{"formula": "WSeS", "case": "sheet", "xc": "PBE", "average two-dimensional elastic modulus E2D [N/m]": 126.7}
{"formula": "InGaS2", "case": "nanosheet", "xc": "PBEsol", "average two-dimensional elastic modulus E2D [N/m]": 67.34}
{"formula": "Li3Ga2FeS6", "case": "nanosheet", "xc": "PET-OMat-S (machine-learned potential)", "remark": "not the ground state", "average two-dimensional elastic modulus E2D [N/m]": 32.90}
{"formula": "HfSnSeSTe2", "case": "nanosheet", "xc": "PBEsol", "remark": "doubtful: differences from other cells or methods may come from unequal k-meshes, smearings or other settings", "average two-dimensional elastic modulus E2D [N/m]": 44.16}
{"formula": "Sb2Te3", "case": "nanosheet", "xc": "PET-OMAD-S (machine-learned potential)", "average two-dimensional elastic modulus E2D [N/m]": 40.30}
{"formula": "MoSe2", "case": "nanosheet", "xc": "PBEsol", "average two-dimensional elastic modulus E2D [N/m]": 114.3}
{"formula": "GeSc2SeTe3", "case": "nanosheet", "xc": "rev-vdW-DF2", "average two-dimensional elastic modulus E2D [N/m]": 88.44}
{"formula": "CuInS2", "case": "nanosheet", "xc": "PBE", "average two-dimensional elastic modulus E2D [N/m]": 25.39}
{"formula": "AsSbSeTe2", "case": "sheet", "xc": "PBE", "remark": "doubtful", "average two-dimensional elastic modulus E2D [N/m]": 7.63}
{"formula": "PtSe2", "case": "nanosheet", "xc": "PET-OMat-S (machine-learned potential)", "average two-dimensional elastic modulus E2D [N/m]": 54.86}
{"formula": "HfZrSeSTe2", "case": "nanosheet", "xc": "MACE-MPA-0 (machine-learned potential)", "average two-dimensional elastic modulus E2D [N/m]": 51.68}
{"formula": "SnCdSeTe", "case": "nanosheet", "xc": "PBE", "average two-dimensional elastic modulus E2D [N/m]": 16.02}
{"formula": "HgZnCl4", "case": "sheet", "xc": "LDA", "average two-dimensional elastic modulus E2D [N/m]": 25.12}
{"formula": "P", "case": "nanosheet", "xc": "PBEsol", "average two-dimensional elastic modulus E2D [N/m]": 54.90}
{"formula": "WTe2", "case": "nanosheet", "xc": "MACE-MPA-0+D3(BJ) (machine-learned potential)", "average two-dimensional elastic modulus E2D [N/m]": 102.4}
{"formula": "CdSnO2", "case": "nanosheet", "xc": "PET-OMat-S (machine-learned potential)", "average two-dimensional elastic modulus E2D [N/m]": 27.77}